Simulation summary

crystal & case & theory & remark & ΔE vs. 0.75 rocksalt MgO + 0.25 wurtzite BeO [meV per formula unit] \\
\hline
a (110) superlattice of rock-salt MgO and BeO & 3 and 1 cation planes in turn, stress-free & r2SCAN+rVV10 & not checked against measurements & 255.0 \\